Computed values

Task: estimate the DFT (r2SCAN) result for an O atom (bonded to 1 In, 1 Ga and 2 Zn; 3.20 Å from the defect) at an O vacancy (charge +2; the missing O was bonded to 3 In and 1 Ga; nearest metals In at 2.4 Å, In at 2.6 Å, Ga at 2.7 Å, In at 3.0 Å and Zn at 3.6 Å) in low-density a-InGaZnO₄ model with ρ = 4.75 g·cm⁻³ (remark: not checked against measurements; a learned potential made the glass; the structure isn't a minimum in HSE06; includes a lasting rearrangement of the glass; without the cell's charged background, about 0.2 eV higher per unit of positive charge; with the core hole its sign may differ).
Answer: initial-state O 1s binding-energy shift (relative to its element's mean in the defect-free film) 0.10 eV and initial-state O 1s binding-energy shift (relative to the same atom without the defect) -0.11 eV